Simulation summary

With r2SCAN+U, we obtain for Li4Nb3V3Sb2O16 (space group Cm) a magnetisation μ_0M of 0.070 T.
With r2SCAN meta-GGA, we obtain for GdPtSbO6 (space group P312) a magnetisation μ_0M of 0.69 T.
With r2SCAN+rVV10, we obtain for RbInPaCl6 (space group P-31c) a magnetisation μ_0M of 0.038 T.
Calculations on PuSb4O12 (space group Im-3) with r2SCAN meta-GGA yield a magnetisation μ_0M of 0.21 T.
Calculations on C18H38Cl4CrO4Zn2 (space group P-1) with r2SCAN+rVV10 yield a magnetisation μ_0M of 0.076 T.
With r2SCAN meta-GGA, we obtain for TlNpMoO6 (space group P-31c) a magnetisation μ_0M of 0.15 T.
Calculations on C28H28CoN2O12 (space group P-1) with r2SCAN+rVV10 yield a magnetisation μ_0M of 0.058 T.
With r2SCAN meta-GGA, we obtain for Sn3ZnTi12 (space group Pmmm) a magnetisation μ_0M of 0.083 T and a spin polarization of the density of states at the Fermi level of 21 %.
Calculations on TiCrTe4 (space group C2/m) with r2SCAN+rVV10 yield a magnetisation μ_0M of 0.19 T and a spin polarization of the density of states at the Fermi level of 34 %.
With r2SCAN+U+rVV10, we obtain for VAg3Cl7 (space group Cm) a magnetisation μ_0M of 0.043 T.
Calculations on Cr3Cu3Li4Te2O16 (space group P1) with r2SCAN+U yield a magnetisation μ_0M of 0.12 T.
With r2SCAN meta-GGA, we obtain for ZrTaFeRu (space group P4mm) a magnetisation μ_0M of 0.19 T and a spin polarization of the density of states at the Fermi level of 58 %.
Calculations on TaYbLi2F8 (space group I-4) with r2SCAN meta-GGA yield a magnetisation μ_0M of 0.085 T and a spin polarization of the density of states at the Fermi level of 100 %.
Calculations on SnAlLa3 (space group C2/m) with r2SCAN meta-GGA yield a magnetisation μ_0M of 0.082 T and a spin polarization of the density of states at the Fermi level of 45 %.
Calculations on Rb3TlF7 (space group Cm) with r2SCAN meta-GGA yield a magnetisation μ_0M of 0.053 T and a spin polarization of the density of states at the Fermi level of -100 %.
Calculations on RhCo3Cs2F12 (space group C2/m) with r2SCAN+U yield a magnetisation μ_0M of 0.12 T and a spin polarization of the density of states at the Fermi level of 3 %.